1. NbSnSe3Te [P3m1]: LDA E_f -0.38 eV per atom
2. rutile-type ZrO2 [P42/mnm]: GGA-PBEsol E_f -3.48 eV per atom [measured: ZrO2 (α, P21/c): formation enthalpy = -1094 kJ/mol (298 K)]
3. GeSiN2O [Cc]: GGA-PBE E_f -1.09 eV per atom
4. EuPd2Si (europium palladium silicide) [Pnma]: PBE+U E_f -0.75 eV per atom
5. HfZrTi4N6 (hafnium zirconium titanium nitride) [C2/m]: PW91 E_f -1.96 eV per atom
6. CdTe5 (cadmium telluride) [Pmna]: r²SCAN (remark: doubtful: it includes the strain energy of another functional's geometry) E_f 0.10 eV per atom
7. Mo2S3Se [P3m1]: LDA E_f -1.04 eV per atom
8. PdNi3Ge2Si2 [Pm]: revPBE E_f -0.32 eV per atom
9. Zr2CoNiIn intermetallic [Cmmm]: PET-OMat-S (machine-learned potential) E_f -0.46 eV per atom
10. In2Ga2As3F3 [R3]: PET-MAD-S 1.6 (machine-learned potential) E_f -0.97 eV per atom
11. Cd4TeSe3 [P-43m]: GGA-PBEsol E_f -0.50 eV per atom
12. Ta5Al2C3 (tantalum aluminum carbide) [R-3m]: r²SCAN (remark: doubtful: it includes the strain energy of another functional's geometry) E_f -0.65 eV per atom
13. YScN2 [P4/mmm]: RPBE E_f -1.79 eV per atom
14. TaSiCSn [Pmm2]: PET-OMat-S (machine-learned potential) E_f 0.54 eV per atom
15. Ga2NP [R3m]: PBE+D3(BJ) E_f -0.24 eV per atom
16. Y3Sc2Al2N7 [R3m]: PET-OMat-S (machine-learned potential) E_f -1.53 eV per atom
17. TlPbI2Br [P21/m]: MACE-MPA-0 (machine-learned potential) E_f -0.83 eV per atom
18. Li6NBr3 [Fm-3m]: GGA-PBEsol E_f -1.14 eV per atom
19. CsAuO2 (cesium gold oxide) [P63/mmc]: GGA-PBE (remark: doubtful: it includes the strain energy of another functional's geometry) E_f -0.48 eV per atom
20. Mn6FePtN2 (manganese iron platinum nitride) [P4/mmm]: PET-OMat-S (machine-learned potential) E_f -0.28 eV per atom
21. Ga3Al4As7 (gallium aluminum arsenide) [R3m], R3m order with 43% unlike pairs: WC (remark: doubtful: it includes the strain energy of another functional's geometry) E_f -0.38 eV per atom
22. CaMn5O8 [C2]: PBE+U E_f -2.23 eV per atom
23. HfZrC2 (hafnium zirconium carbide) [R-3m]: LDA E_f -0.99 eV per atom
24. CuSn2CdO4 (copper tin cadmium oxide) [Pm]: MACE-MPA-0 (machine-learned potential) E_f -1.09 eV per atom
25. Ti4TeO3 [P-6m2]: r²SCAN (remark: doubtful: it includes the strain energy of another functional's geometry) E_f -1.76 eV per atom
26. ScInN2 (scandium indium nitride) [P3m1]: PET-MAD-S 1.6 (machine-learned potential) E_f -1.02 eV per atom
27. Ti3TaNi2Al6 [P2/m]: GGA-PBEsol E_f -0.44 eV per atom
28. ScPb2TaO6 [Pmm2]: SevenNet-0 (machine-learned potential) E_f -2.40 eV per atom
29. BaMnWSnO6 [F-43m]: GGA-PBE (remark: doubtful: it includes the strain energy of another functional's geometry) E_f -2.08 eV per atom
30. SmMnCu4Ga intermetallic [Pnma]: GGA-PBE E_f -0.16 eV per atom
31. ScAgV2O6 (scandium silver vanadium oxide) [I-42m]: GGA-PBE (remark: doubtful: it includes the strain energy of another functional's geometry) E_f -2.23 eV per atom
32. VMoAs2 [P-6m2]: LDA (remark: doubtful: it includes the strain energy of another functional's geometry) E_f -0.14 eV per atom